DFT results

| compound | system | method | remark | result |
|---|---|---|---|---|
| otherwise clean GaN(10-10) under −1.5% in-plane strain | reaction H* + H* → H2(g) (recombinative desorption) at two bonded surface atoms (Ga-H and N-H), 1.28 nm² supercell | transition-state theory on r2SCAN+rVV10 | this method missed its lab check on barriers | log10 k (k in s⁻¹) at 700 °C 1.0; log10 k (k in s⁻¹) at 900 °C 3.1; log10 k (k in s⁻¹) at 1100 °C 4.6 |
| α-cristobalite SiO2(101) with 4.9 single silanols per nm² | reaction O-Y(MeCp)2* + H2O → O-Y(MeCp)(OH)* + MeCpH (co-reactant's ligand exchange; following O-H* + Y(MeCp)3 → O-Y(MeCp)2* + MeCpH; the grafted Y is bonded to one O and one OH of the surface), 1.63 nm² cell | transition-state theory on HSE06-D3(BJ)//r2SCAN+rVV10 with a ωB97M-V cluster correction | r2SCAN+rVV10 missed its lab check on barriers; the products lie above the transition state | log10 surface reaction rate constant (s⁻¹, from the adsorbed state, 400 °C) 4.7 |